Computed values

Formula; Case; Method; Remark; Thermodynamic transition level ε(-1/-2) relative to the valence band maximum of amorphous InGaZn4O7 [eV]
O interstitial near the amorphous HfO2/amorphous InGaZn4O7 interface; in a-HfO2, 0.3 Å from interface 2, bonded to 1 O when q = +2 and to 1 Hf + 1 In + 1 Zn when q = -2; HISS; "one site in one model; a metastable level in HSE06; includes a wider rearrangement of the stack; not converged with the cell's size; the same calculation in HSE06 missed its lab check"; 2.18
O interstitial near the amorphous Al2O3/amorphous InGaZn4O7 interface; 0.1 Å from interface 1 in a-Al2O3, bonded to 2 O for q = +2 and to 2 Al + 3 Zn for q = -2; r²SCAN; "one site in one model; a metastable level in HSE06; the glass itself may hold the carrier; includes a wider rearrangement of the stack; the defect moves or rebonds away from this site; not converged with the cell's size; the same calculation in HSE06 missed its lab check"; 0.69